Computed values

BiSbTe3 in P2/m was studied in r2SCAN, where its hole effective mass (harmonic mean over directions) equals 0.065 m_0. Measurements on BiSbTe3 (R-3m) find a hole mass of 0.14 m_e (single crystal, cyclotron mass, field normal to sample surface, p-type metallic sample, Shubnikov-de Haas oscillations). Within PBE, PbMnCl2I2 in P2/m is found to have a hole effective mass (harmonic mean over directions) of 0.990 m_0 and a highest spin moment of any atom of 4.373 Bohr magnetons.